r²SCAN+rVV10 predicts that Ga2SnTe4 [No. 66] has a conduction-band effective mass of 0.20 m0.